DFT results

compound  symmetry  case  observed  method  remark  result
rhombohedral MoGeO2  R-3m, #166  -3% strain along [11-20], no Poisson relaxation  -  rMS-RPBEl  -  average Fermi velocity 6.411 10⁵ m/s
orthorhombic Cd2HgSSe2  Cmc21, #36  -  -  DFT (r2SCAN)  doubtful  ⟨ε∞⟩ 7.346; polarization-averaged long-wavelength refractive index 2.710
rhombohedral Mg2Zn3S3Te2  R3m, #160  ε_[1-100] = -1%, uniaxial  -  hybrid DFT (HSE06)  -  mean atomic volume 24.5 Å3/atom
trigonal dititanium carbide  P-3m1, #164  -  -  DFT (r2SCAN)  -  mean atomic volume 13.3 Å3/atom
monoclinic Pb3ZnSTe2Se  Pm, #6  ε_[001] = -1.2%, uniaxial  -  DFT (r2SCAN)  -  computed band-gap energy 0.99 eV
rhombohedral LiThNTe  R-3m, #166  -  -  WC  -  computed direct gap Eg,dir 1.069 eV
orthorhombic NbAu2  Cmcm, #63  -  -  rSCAN  doubtful: it includes the strain energy of another functional's geometry  formation energy from the elements -0.10 eV per atom
trigonal Ti4SSe7  P3m1, #156  -  -  r2SCAN+rVV10  -  mean atomic volume 21.8 Å3/atom
MoPt4  I4/m  +1% biaxial strain in the (001) plane  -  hybrid DFT (HSE06)  without LO-TO splitting  highest Γ-point phonon frequency 173 cm-1
ZnTe  P3m1  -  ZnTe (zincblende, F-43m): density 5.636 g/cm³  DFT (r2SCAN)  -  ρ 5.607 g cm⁻³; mean NN distance 2.646 Å; length of lattice vector a 4.318 Å; unit-cell parameter c 28.32 Å; mean Te-site bond distance (CN = 4) 2.648 Å
Ca2Zn2Sb2O  P63/mmc  -  -  DFT (PBEsol)  doubtful: two programs disagree under PBEsol  ⟨ε∞⟩ 11.94; polarization-averaged long-wavelength refractive index 3.455
tetragonal Ga2S2Te  I41md, #109  -  -  PET-OMAD-S (machine-learned potential)  -  G_VRH 20.00 GPa; Young's modulus (Voigt–Reuss–Hill average) 48.47 GPa; C11 66.47 GPa; C12 3.91 GPa; C13 16.28 GPa; C33 46.99 GPa